Formula, Case, Functional, Remark, Result
Mo(110) with a (2×1) overlayer of 0.5 ML O in threefold hollow sites, "reaction RuCp2 → C10H9Ru* + H* (by C-H scission, with the H going to the surface's O; RuCp2 = bis(cyclopentadienyl)ruthenium), surface cell area 1.12 nm²", optB88-vdW//r2SCAN+rVV10, not checked against measurements, "reaction energy with the products still adsorbed, referenced to the separated reactants -0.48 eV"
Si0.5Ge0.5(100)-(2×1):H (1 H per dimer atom), "reaction MoO2Cl2 → MoO2Cl2* (in which the surface's Ge-Si bond parts), surface cell area 1.22 nm²", r2SCAN+rVV10, not checked against measurements; a structure isn't fully relaxed; one random arrangement of the alloy, "reaction energy with the products still adsorbed and the surface annealed, referenced to the separated reactants -1.07 eV"
hydroxylated monoclinic ZrO2(-111) with 4.5 bridging OH nm⁻², "reaction Ru(cymene)(chd) → Ru(cymene)* + chd (Ru(cymene)(chd) = (1,3-cyclohexadiene)(p-cymene)ruthenium), surface cell area 1.33 nm²", r2SCAN+rVV10, not checked against measurements; other bonds change too, "reaction energy with the products still adsorbed, referenced to the separated reactants 0.28 eV; reaction energy to the fully separated products, referenced to the separated reactants 0.93 eV; energy of desorption of the volatile product 0.64 eV"
clean Cu(111) surface, "reaction C2H5S* → C2H4 + SH* at a full inhibitor layer of diethyl disulfide (bound by Et2S2 → 2 C2H5S*; 2.7 per nm²), surface cell area 1.48 nm²", r2SCAN+rVV10, this method missed its lab check on layers' densities and losses, "E_rxn, separated final state 1.29 eV"
"aminated monoclinic HfO2(001), with 3.8 bridging NH2 and 3.8 bridging OH per nm²", "reaction O-H* + MoO2Cl2 → O-MoO2Cl* + HCl, 1.06 nm² cell", rev-vdW-DF2//r2SCAN+rVV10, not checked against measurements; the slab has a lower form, "reaction energy to the fully separated products, referenced to the separated reactants -0.54 eV"
"Cu2O(100) with 5.6 bridging OH per nm² (a model of copper's native oxide), carrying the product of Ru(cymene)(chd) → C16H21Ru* + H* (by C-H scission, and then H2O leaves to the gas, taking the surface's OH with it)", "reaction Ru(cymene)(C6H7)* + H2 → Ru(C6H7)(H2)* + cymene (with the co-reactant's H-H bond parted), surface cell area 1.43 nm²", r2SCAN+rVV10, not checked against measurements; the precursor's own reaction is doubtful, "reaction energy to the fully separated products, referenced to the separated reactants 1.63 eV"
"GaN(0001), with OH on three in four of the top Ga atoms and H2O on the rest", "reaction O-H* + Hf(NMe2)4 → O-Hf(NMe2)3* + HNMe2 (with further changes of bonds; Hf(NMe2)4 = tetrakis(dimethylamido)hafnium), 1.05 nm² cell", optB88-vdW//r2SCAN+rVV10, not checked against measurements; other bonds change too; the polar slab has an unscreened field; the slab has a lower form, "reaction energy to the fully separated products, referenced to the separated reactants -3.93 eV"
clean Ru(0001) surface, "reaction Si(OH)(OtBu)3 → C12H27O4Si* + H* (by O-H scission; Si(OH)(OtBu)3 = tris(tert-butoxy)(hydroxy)silane) at a full inhibitor layer of aniline (bound by aniline → C6H6N* + ½ H2; 1.9 per nm²), less one molecule per cell,, surface cell area 1.57 nm²", optB88-vdW//r2SCAN+rVV10, not checked against measurements; other bonds change too, "reaction energy with the products still adsorbed, referenced to the separated reactants -2.11 eV"
W(110) with a (2×1) overlayer of 0.5 ML O in threefold hollow sites, "reaction Hf(NMe2)4 → C8H23HfN4* + H* (by C-H scission, on the surface's metal atoms; Hf(NMe2)4 = tetrakis(dimethylamido)hafnium) at a full inhibitor layer of aniline (bound by aniline → C6H6N* + ½ H2; 3.5 per nm²), less one molecule per cell,, surface cell area 1.70 nm²", rev-vdW-DF2//r2SCAN+rVV10, "not checked against measurements; a product has no bond to the surface, and might desorb", "reaction energy with the products still adsorbed, referenced to the separated reactants -0.61 eV"
clean (100)-oriented TiN surface, "reaction [C2H6N]* + RuCpEt(CO)2 → [C2H6N]Ru(C5H5)Et(CO)* + CO (RuCpEt(CO)2 = dicarbonyl(cyclopentadienyl)(ethyl)ruthenium) at a full inhibitor layer of bis(dimethylamino)dimethylsilane (bound by SiMe2(NMe2)2 → SiC4H12N* + C2H6N*; 1.1 per nm²), surface cell area 1.78 nm²", optB88-vdW//r2SCAN+rVV10, not checked against measurements, "reaction energy with the products still adsorbed, referenced to the separated reactants -0.06 eV; reaction energy to the fully separated products, referenced to the separated reactants 0.84 eV"
"amorphous TiO2 with 4.1 OH per nm², carrying the product of O-H* + Ru(acac)3 → O-Ru(acac)2* + Hacac", "reaction Ru(acac)2* + H2 → RuH(acac)* + Hacac, 1.46 nm² cell", r2SCAN+rVV10, not checked against measurements; one patch of a glass that a learned potential made; the precursor's own reaction is doubtful, "reaction energy with the products still adsorbed, referenced to the separated reactants 0.85 eV; reaction energy to the fully separated products, referenced to the separated reactants 1.34 eV; energy of desorption of the volatile product 0.49 eV"
"Si(100)-(2×1), with one H on each dimer atom, carrying the product of Mo(C6H6)2 → Mo(C6H6)* + C6H6", "reaction Mo(C6H6)* + H2 → Mo(H2)* + C6H6 (with further changes of bonds, with the co-reactant's H-H bond parted), surface cell area 1.18 nm²", optB88-vdW//r2SCAN+rVV10, not checked against measurements; other bonds change too; the precursor's own reaction is doubtful; the reference surface isn't in its lowest form; the reference surface relaxed to a lower form, "reaction energy to the fully separated products, referenced to the separated reactants 1.60 eV"
clean Co(0001) surface, "reaction [C4H7O]* + MoO2Cl2 → Cl* + [C4H7O]MoO2Cl* at a full inhibitor layer of butanal (bound by butanal → C4H7O* + ½ H2; 6.1 per nm²), less one molecule per cell,, surface cell area 1.47 nm²", rev-vdW-DF2//r2SCAN+rVV10, not checked against measurements; the reference layer relaxed to a lower form, "reaction energy with the products still adsorbed, referenced to the separated reactants -1.14 eV"
amorphous MoO3 with 4.1 OH per nm² (a model of molybdenum's native oxide), "reaction [C5H4N]H* + HfCl4 → [C5H4N]HfCl3* + HCl at a full inhibitor layer of pyridine (bound by pyridine → C5H4N* + H*; 2.0 per nm²), less one molecule per cell,, 1.46 nm² cell", HSE06-D3(BJ)//r2SCAN+rVV10, not checked against measurements; a structure isn't fully relaxed; its electronic state is in doubt; one patch of a glass that a learned potential made, "reaction energy to the fully separated products, referenced to the separated reactants 0.71 eV"
clean Ir(111) surface, "reaction MoO2Cl2 → MoO2Cl* + Cl* at a full inhibitor layer of aniline (bound by aniline → aniline*; 1.3 per nm²), less one molecule per cell,, surface cell area 1.59 nm²", optB88-vdW//r2SCAN+rVV10, not checked against measurements, "reaction energy with the products still adsorbed, referenced to the separated reactants -2.25 eV"
a-SiO2 (4.1 OH/nm²), "reaction Co(CO)3(NO) → Co(CO)2(NO)* + CO at a full inhibitor layer of (dimethylamino)trimethylsilane (bound by SiMe3(NMe2) + H* → SiC3H9* + C2H7N; 2.8 per nm²), less one molecule per cell,, surface cell area 1.45 nm²", ωB97M-V//r2SCAN+rVV10, not checked against measurements; its electronic state is in doubt; one patch of a glass that a learned potential made; the slab has a lower form, "reaction energy with the products still adsorbed, referenced to the separated reactants 0.42 eV; reaction energy to the fully separated products, referenced to the separated reactants 0.55 eV"
hydrogen-terminated 4H-SiC(0001) surface with one H bonded to each topmost Si, "reaction Si-H* + Hf(MeCp)2Me(OMe) → Si-OMe* + HfH(MeCp)2Me (Hf(MeCp)2Me(OMe) = methoxo(methyl)bis(methylcyclopentadienyl)hafnium), surface cell area 0.98 nm²", rev-vdW-DF2//r2SCAN+rVV10, not checked against measurements; on the hexagonally stacked one of this polytype's two terraces, "reaction energy with the products still adsorbed, referenced to the separated reactants -0.09 eV; reaction energy to the fully separated products, referenced to the separated reactants 0.53 eV; energy of desorption of the volatile product 0.62 eV"
hydroxylated rutile SnO2(110) (4.7 terminal and 4.7 bridging OH per nm²), "reaction O-H* + HfCl4 → O-HfCl3* + HCl at a full inhibitor layer of (dimethylamino)trimethylsilane (bound by SiMe3(NMe2) + H* → SiC3H9* + C2H7N; 2.3 per nm²), surface cell area 1.29 nm²", r2SCAN+rVV10, not checked against measurements; sensitive to the slab's thickness, "reaction energy to the fully separated products, referenced to the separated reactants 0.22 eV"
"AlN(0001), with NH2 on three in four of the top Al atoms and NH3 on the rest, carrying the product of Ru(PhEt)(Et-chd) → Ru(PhEt)* + Et-chd", "reaction Ru(PhEt)* + H2 → RuH(PhEt·H)*, surface cell area 1.00 nm²", rev-vdW-DF2//r2SCAN+rVV10, not checked against measurements; a structure isn't fully relaxed; the path runs on past a lower product; the polar slab has an unscreened field; the precursor's own reaction is doubtful, "reaction energy with the products still adsorbed, referenced to the separated reactants -0.24 eV"
"bare CoSi2(111), ending in a Si-Co-Si trilayer", "reaction MoO2Cl2 → MoO2Cl* + Cl* at a full inhibitor layer of (dimethylamino)trimethylsilane (bound by SiMe3(NMe2) → SiC5H14N* + H*; 2.7 per nm²), 1.10 nm² cell", rev-vdW-DF2//r2SCAN+rVV10, "not checked against measurements; the inhibitors move aside, over an unknown barrier", "reaction energy with the products still adsorbed, referenced to the separated reactants -1.28 eV"
OH-terminated hexagonal La2O3(0001) at a coverage of 10.0 OH nm⁻², "reaction O-H* + MoCl5 → O-MoCl4* + HCl at a full inhibitor layer of aniline (bound by aniline + OH* → C6H6N* + H2O; 3.3 per nm²), surface cell area 1.20 nm²", rev-vdW-DF2//r2SCAN+rVV10, "not checked against measurements; a surface atom is drawn up, over an unknown barrier; other bonds change too; the reference layer relaxed to a lower form; the slab has a lower form; the surface has many forms, and lower ones may exist", "reaction energy to the fully separated products, referenced to the separated reactants -0.23 eV"
a-Al2O3 (7.2 OH/nm²), "reaction [C2H3O2]* + MoO2(acac)2 → acac* + [C2H3O2]MoO2(acac)* (MoO2(acac)2 = bis(acetylacetonato)dioxomolybdenum) at a full inhibitor layer of acetic acid (bound by AcOH + OH* → C2H3O2* + H2O; 5.4 per nm²), surface cell area 1.11 nm²", HSE06-D3(BJ)//r2SCAN+rVV10, not checked against measurements; one patch of a glass that a learned potential made; the reference layer relaxed to a lower form; the slab has a lower form, "reaction energy with the products still adsorbed, referenced to the separated reactants 0.50 eV"
clean Pt(111) surface, "reaction Ru(EtCp)(NC4H4) → Ru(NC4H4)* + EtCp* (Ru(EtCp)(NC4H4) = (ethylcyclopentadienyl)(pyrrolyl)ruthenium), surface cell area 1.07 nm²", rev-vdW-DF2//r2SCAN+rVV10, not checked against measurements; its electronic state is in doubt, "reaction energy with the products still adsorbed, referenced to the separated reactants -2.27 eV"
bare C54-TiSi2(001), "reaction HfCp(OMe)3 → C8H13HfO3* + H* (by C-H scission; HfCp(OMe)3 = (cyclopentadienyl)trimethoxohafnium), 1.57 nm² cell", r2SCAN+rVV10, not checked against measurements; other bonds change too; the slab has a lower form, "reaction energy with the products still adsorbed, referenced to the separated reactants -3.18 eV"
clean Rh(111) surface, "reaction Ru(tmm)(CO)3 → C7H5O3Ru* + H* (by C-H scission; Ru(tmm)(CO)3 = tricarbonyl(trimethylenemethane)ruthenium), surface cell area 0.99 nm²", rev-vdW-DF2//r2SCAN+rVV10, not checked against measurements; its electronic state is in doubt; other bonds change too; r2SCAN+rVV10's magnetism here may be an artefact, "reaction energy with the products still adsorbed and the surface annealed, referenced to the separated reactants -3.52 eV"
"amorphous WO3 with 4.1 OH per nm² (a model of tungsten's native oxide), carrying the product of O-H* + Mo(MeCp)(CO)2(NO) → O-Mo(CO)2(NO)* + MeCpH", "reaction Mo(CO)2(NO)* + H2 → Mo(CO)(NO)(H2)* + CO, surface cell area 1.46 nm²", HSE06-D3(BJ)//r2SCAN+rVV10, not checked against measurements; one patch of a glass that a learned potential made; the precursor's own reaction is doubtful, "reaction energy with the products still adsorbed, referenced to the separated reactants 1.06 eV; reaction energy to the fully separated products, referenced to the separated reactants 1.27 eV; energy of desorption of the volatile product 0.21 eV"
Ge(100)-(2×1):H with one H per dimer atom, "reaction Ge-H* + MoF6 → Ge-MoF5* + HF, surface cell area 1.28 nm²", HSE06-D3(BJ)//r2SCAN+rVV10, not checked against measurements; the path was followed in a higher electronic state, "reaction energy with the products still adsorbed, referenced to the separated reactants -0.67 eV; energy of desorption of the volatile product 0.49 eV"
a-Ta2O5 (4.7 OH/nm²) bearing O-MoOCl3* from O-H* + MoOCl4 → O-MoOCl3* + HCl, "reaction MoOCl3* + H2 → MoHOCl2* + HCl, surface cell area 1.27 nm²", rev-vdW-DF2//r2SCAN+rVV10, not checked against measurements; one patch of a glass that a learned potential made; the precursor's own reaction is doubtful; the slab has a lower form, "reaction energy with the products still adsorbed, referenced to the separated reactants 0.58 eV; reaction energy to the fully separated products, referenced to the separated reactants 0.97 eV; energy of desorption of the volatile product 0.40 eV"